HSE06 on r²SCAN geometries predicts that an In atom (bonded to 5 O; 2.63 Å from the defect) at interstitial H (charge -1; as a hydroxyl; nearest metals Ga at 2.4 Å, Ga at 2.4 Å, Ga at 2.5 Å, In at 2.6 Å and Ga at 3.1 Å) in amorphous InGaO_x (In/Ga = 1/2) (remark: such values missed their lab check, which had only other elements; a learned potential made the glass; metals trap two of the electrons, and in HSE06 such forms are almost never as stable as charge +1; includes a lasting rearrangement of the glass) has a ¹¹⁵In quadrupolar coupling constant C_Q of 80 MHz.

r²SCAN+rVV10 gives a surface Pd atom (bonded to 9 Pd, and to W of the adsorbate; 0.1 Å above the adsorbate-free surface's top heavy atom; one of 2 alike) beside the adsorbed product of the step WCl5 → WCl4* + Cl* on bare Pd(111) surface (at a coverage of 0.95/nm²) (remark: the product may have lower forms) a Pd-Pd bond length (min) of 2.67 Å, a d$_{max}$(Pd–Pd) of 2.89 Å and a distance from surface Pd to the bonded W atom of the adsorbate of 2.91 Å.

r²SCAN+rVV10 predicts that GaN(0001), with OH on three in four of the top Ga atoms and H2O on the rest, after adsorbing 3.8 HCl per nm² (1.05 nm² cell) (remark: a rebuilt layer, which a real surface needn't reach; the polar slab has an unscreened field; the starting surface has a lower form) has a mean q$_{Bader}$(Ga) before modification, lifted surface Ga bonded to 1 added Cl atoms of 1.74 e, a Bader charge after modification (mean), lifted surface Ga bonded to 1 added Cl of 1.94 e, an average length on the unmodified surface of the back bonds to N that stay intact, for surface Ga later lifted and bonded to 1 added Cl of 1.945 Å and an average length of the intact Ga–N back bonds after surface modification (lifted surface Ga bonded to 1 added Cl) of 2.028 Å.

HSE06 predicts that $\mathrm{C_{N}}$-$\mathrm{C_{N}}$ in c-boron nitride (charge -1, spin 1/2, about C2v symmetry, nucleus: B with 4 N at 1.55 to 1.57 Å, 3.05 Å from the atom with the most spin, mean of 4 alike) (remark: in a test radical the isotropic part was over 25% off the all-electron value) has a ¹¹B Fermi contact term A$_{iso}$ of 1.09 MHz and a ¹¹B anisotropic hyperfine constant b (A∥ = a + 2b) of 0.74 MHz.

PBEsol gives Hf diffusion along the Σ7 (21-30)[0001] symmetric tilt grain boundary in hcp Ru (remark: the same calculation in r2SCAN missed its lab check) an excess energy of Hf on a substitutional site over the most favorable Hf configuration there of 0.00 eV, an E(Hf_Ru + V_Ru pair) − E(most stable Hf state there) of 1.26 eV and a Hf interstitial(cy) energy relative to the Hf ground-state configuration there of 1.03 eV.

r2SCAN predicts that $\mathrm{Mg_{Si}}$-$\mathrm{P_{C}}$ in 4H-silicon carbide (on the quasi-cubic site of C and the quasi-cubic site of Si, net spin 1 μB at charge 0 and 0 μB at charge -1) (remark: this method missed its lab check) has a (0/−) level relative to the valence band maximum of 0.58 eV and a (0/−) level's depth below the conduction band minimum of 2.03 eV.

HSE06 predicts that B on N's site in Ta3N5 (Cmcm) (on the 4c site with 4 Ta neighbours at a mean 2.14 Å) (remark: a charge may not be stable) has a (5+/4+) level relative to the valence band maximum of 1.36 eV and a (5+/4+) level's depth below the conduction band minimum of 0.91 eV.

PBEsol gives a 6-atom W cluster on bare monoclinic WO3(001) (lowest form found, unreacted with the surface) (remark: the same calculation in r2SCAN+rVV10 missed its lab check; rests on an intact structure that is metastable against reacting with the surface) an excess energy per atom relative to the bulk metal of 2.11 eV, an E$_b$ = (E$_{slab}$ + n E$_{atom}$ − E$_{cluster}$/slab)/n of 7.03 eV and a dissociation energy into adsorbed 3-atom and 3-atom clusters of -0.34 eV.

PBEsol predicts that the band of the torsion of OH bonded to Ga (one mode per cell) at the reacting site before the step O-GaMe2* + H2O → O-GaMe(OH)* + CH4 (earlier: GaMe3 binds at O-H and loses Me as CH4) on amorphous InGaZnO$_4$ with 6.9 OH/nm² (1.2 nm² supercell) (remark: not checked against measurements; one small patch, and a learned potential made the glass; noisy force constants; rough, from few k-points) has an in-plane IR intensity per cell (x + y) of 95 km/mol.

r2SCAN predicts that an In atom (bonded to 5 O; 3.42 Å from the defect) at two interstitial H from a split H2 (charge 0; as one H on metal and a hydroxyl; the metals nearest to either H are Zn at 1.7 Å, Zn at 2.0 Å, In at 2.5 Å, In at 2.6 Å and In at 2.6 Å) in amorphous oxide with a metal composition of In:Ga:Zn = 5:1:3 (remark: not checked against measurements; a learned potential made the glass; with the core hole its sign may differ) has an In 1s binding energy shift without final-state effects, relative to the In average in the defect-free film of -0.03 eV and an initial-state In 1s core-level shift (CLS) from the same atom's binding energy in the pristine structure of -0.04 eV.

RPBE predicts that B diffusion along the coincidence interface of Cu(111) with Ru(0001) (matched at 13:12 surface cells, rotated by 16.1°, Ru strained by -2.7% and -2.7%) (remark: the same calculation in r2SCAN missed its lab check; an idealized interface) has an energy barrier for interstitial boron migration parallel to [-101] of 0.78 eV and an energy barrier for interstitial boron migration parallel to [1-21] of 0.78 eV.

r²SCAN+rVV10 gives a freestanding (112)-oriented tetragonal Hf$_{0.5}$Zr$_{0.5}$O$_2$ (P42/nmc) thin film with a thickness of 8 cation layers (indices in the a, b, c = 3.6, 3.6, 5.2 Å setting, Hf/Zr alternating plane by plane, after adsorption of 2 H$_2$O per side per 37 Å² cell) (remark: not checked against measurements; it may have no barrier to the lower form; sensitive to the arrangement of H; only metastable) a ⟨d(OH–cation)⟩ for OH shared by 3 cations (higher-vacuum-level surface) of 2.31 Å and an average net Bader charge of OH with 3 cation neighbors at the higher-vacuum-level surface of -0.70 e.

PBEsol on HSE06 geometries gives $\mathrm{C_{Ge}}$-$\mathrm{S_{Ge}}$ in alpha-germanium (q = +1, S = 1/2, nearly C_3v, lattice parameters fixed at experimental values) a net unpaired spin on all carbon atoms combined of 0.36 electrons, a net unpaired spin on all germanium atoms combined of 0.63 electrons and a net unpaired spin on all sulfur atoms combined of 0.02 electrons.

r²SCAN+rVV10 with HSE06 band edges gives the $\mathrm{Pd_{Sb}}$ defect in BiSbTe$_3$ (#10) (ordered alloy, elemental reference states for all atomic chemical potentials) (remark: an unsure finite-size correction; not checked against measurements) an E$_{form}$ (E$_F$ at midgap) of 0.39 eV and a q minimizing the formation energy E$_f$(q) at E$_F$ = E$_g$/2 above the VBM of -1 e.

r²SCAN on PBEsol geometries gives anti-site disordering in Al$_2$Sc (#227) (long-range atomic order 0.01, ordered limit 1, random limit 0) (remark: the lattice partly rebuilt itself on relaxing; a cell changed shape, which a film might not allow) a density of states at the Fermi level of 0.59 states/(eV atom) and a ΔE per atom with respect to the ideal crystal of 0.288 eV atom⁻¹.

r2SCAN gives Mo in place of Ni at the NiAl(110)/Ta(110) (bcc) coincidence interface (most stable site, 1 solute atom per 0.70 nm² of interface area, commensurate at 2:3 surface cells, rotation 0°, ε(Ta) = 0.1% and 0.1%) (remark: an idealized interface, with no sites tried inside the Ta) a shortest Mo–Al interatomic distance involving the solute of 2.57 Å, a shortest Mo–Ta interatomic distance involving the solute of 2.62 Å, a shortest Mo–Ni interatomic distance involving the solute of 2.91 Å, a Mo solute charge from Bader analysis of -1.70 e, a m$_{Hirshfeld}$ of the Mo solute of 0.00 Bohr magnetons and a molybdenum solute atomic volume from Voronoi analysis of 14.6 Å3.

RPBE//rev-vdW-DF2 predicts that Co(CO)$_4$(ads) → Co(CO)$_3$(ads) + CO(ads) on the Si-terminated (111) surface of CoSi$_2$ at a N(CH$_3$)$_2$ precoverage of 2.7 nm⁻² (1.12 nm² surface supercell) has an intrinsic activation energy of the surface step, from the adsorbed reactant of 0.42 eV and an apparent activation energy relative to the gas-phase reactant of 0.42 eV.

r2SCAN gives an Ta atom dissolved interstitially in amorphous TiSi (largest-void insertion with ionic relaxation, mean of the per-site values) (remark: not checked against measurements; a learned potential made the glass) an incorporation energy with respect to bulk Ta of -0.15 eV.

RPBE//rev-vdW-DF2 gives the reaction Ni(Cp)* + H* → Ni* + CpH* on Al-terminated NiAl(100) (remark: the saddle is only one stage's, and another may be higher; DFT didn't follow the whole path) an activation barrier from reactants adsorbed at infinite separation of 1.58 eV.

harmonic transition-state theory on rev-vdW-DF2 gives the reaction Si3H8* + F* → SiH3SiH2SiH2* + HF* on Si-terminated tetragonal WSi2(112) precovered with 14.5 F per nm² (1.24 nm² cell) (remark: this method missed its lab check on clean surfaces' barriers; the surface itself rearranges; the layer rearranges into a lower form than its reference; the layer has a lower arrangement that the search missed; may include a further rebuilding of the surface) a log₁₀(k$_1$/s⁻¹), forward step, per site with θ = 1 for each adsorbed reactant, T = 200 °C of -8.0, a log₁₀(k$_1$/s⁻¹), forward step, per site with θ = 1 for each adsorbed reactant, T = 300 °C of -4.5 and a log₁₀(k$_1$/s⁻¹), forward step, per site with θ = 1 for each adsorbed reactant, T = 400 °C of -2.1.

rev-vdW-DF2//r²SCAN+rVV10 predicts that the ligand transfer F* + TiCl4 → Cl* + TiFCl3, which hands Cl to a top Al atom (originally bonded to 5 F; already with 1 Cl in place of as many F) on alpha-AlF$_3$ (01-12), 5-fold coordinated site (surface unit cell of 1.92 nm²) (remark: not checked against measurements; other bonds change too; the ligand ends on another atom) has an energy of reaction between the separated reactants and the separated products of 0.13 eV.

r²SCAN+rVV10 predicts that a neutral Te atom on Si's site in biaxially strained (+3.0%) clean Si(001)-(2×1) (surface cell area 2.51 nm²) (remark: includes a rearrangement of the surface) has a ⟨d(Te–host)⟩ for the bonds of Te in the top atomic layer of 2.68 Å, an average Te–host bond length for Te in the second atomic layer of 2.69 Å and a mean tellurium–host bond length in the fourth atomic layer under a dimer row of 2.84 Å.

LC-ωPBE-D3(BJ)/SMD//B3LYP-D4 predicts that the aqueous oxidation of the Si-H bond of Si(GeH3)3-H (a cluster model of SiGe) by H2O2 with HF (3 further explicit waters, etchant at 1 mol/L, its parts already together, one-step oxidation) (remark: this method missed its lab check) has a Gibbs free energy of association of the separated reactants into the reactant complex at 25 °C of 17.0 kJ/mol, a Gibbs energy barrier at 25 °C measured from the free reactants (Si-H and O-O bond scission, Si-O and H-O bond formation, transfer of 4 H) of 164.6 kJ/mol and a product-complex free energy at 25 °C, referenced to the free reactants of -388.7 kJ/mol.

ωB97M-V/SMD//B3LYP-D4 gives the second transition state in the aqueous cleavage of the Si-O bond of SiH2(SiH3)-OH (a cluster model of silicon) by water (3 further explicit waters, in pure water, associative path; at this point: Si-O breaks and 2 H transfers) a Si-O WBO (bond to leaving group) of 0.46, a net atomic charge of the silicon centre from intrinsic atomic orbitals of 0.87 e and an IAO charge on the leaving O of -0.90 e.